Crystal	Space group	System	Theory	Remark	Interaction energy of the pair (negative for attraction) [eV]
orthorhombic Ir₄SnP₁₁	Pmm2, orthorhombic	close pair	GGA-PBEsol	-	0.078
triclinic In₂Ga₆AsSe₇	P1, triclinic	close pair	SCAN+rVV10	doubtful: it includes the strain energy of another functional's geometry	-0.564
triclinic Mg₂Cd₄Hg₂AsTe₇	P1, triclinic	middle pair	HSE	doubtful: it includes the strain energy of another functional's geometry	-0.093
monoclinic CdGa₆N₂P₅	C2, monoclinic	far pair	r2SCAN+D3(BJ)-ATM	doubtful: it includes the strain energy of another functional's geometry	-0.175
triclinic AlCo₇Si₈	P1, triclinic	middle pair	HSE	doubtful: it includes the strain energy of another functional's geometry	0.041
Rb9BaCu2Sb4	Cm	close pair	HSE12	doubtful: it includes the strain energy of another functional's geometry	-0.468
orthorhombic Ga₆Al₂P₂SiSb₅	Amm2, orthorhombic	far pair	r2SCAN+rVV10	-	0.070
orthorhombic Sc₂Mo₂Cr₇Co	Cmm2, orthorhombic	close pair	PET-OMat-S (machine-learned potential)	-	-0.047
Nb2Si25C27	R3m	far pair	HSE	doubtful: it includes the strain energy of another functional's geometry	-0.116
Gd6AsO8	Cm	close pair	PET-OMat-S (machine-learned potential)	doubtful: the cells may differ in a second way, such as a distortion that only some of them made, so their differences needn't come from the stated change	-6.136
monoclinic SrHf₁₄Si₉	C2/m, monoclinic	middle pair	HSE	doubtful: it includes the strain energy of another functional's geometry	0.057
Ca9Ag18Cd2Ga16	I4mm	close pair	MACE-MPA-0 (machine-learned potential)	-	-0.089